{"formula": "ZrSn2S6", "sg": "C2/m", "case": "sheet, 2 layers", "xc": "HSE06@PBE", "computed direct gap Eg,dir [eV]": 2.309}
{"formula": "InAlSbAs", "sg": "P3m1", "case": "(112̄0) slab, 15.3 Å film", "xc": "PBEsol0", "computed direct gap Eg,dir [eV]": 1.707}
{"formula": "InAl₂BP₄", "sg": "P3m1", "case": "(112̄0) slab, 7.5 Å film", "xc": "PBE0@PBE", "computed direct gap Eg,dir [eV]": 2.759}
{"formula": "rutile TiO₂", "expt.": "smallest direct gap = 3.2 eV (rutile)", "xc": "DFT-PBEsol", "computed direct gap Eg,dir [eV]": 1.869}